Simulation summary

At the r2SCAN meta-GGA level, Ru$_{In}$ in CsCl-type RhIn in Pm$\bar{3}$m, #221 (1 in 16) shows a density of states within about 0.4 eV of the Fermi level of 0.502 states/eV per atom, a spin polarisation near the Fermi level of -6.73 %, a net spin moment of the cell of 3.966 μB and a largest spin moment on one atom of 2.337 μB.

At the HSE06 hybrid DFT level, hexagonal YCuAl in P$\bar{6}$2m, #189 shows a density of states within about 0.4 eV of the Fermi level of 0.436 states/eV per atom.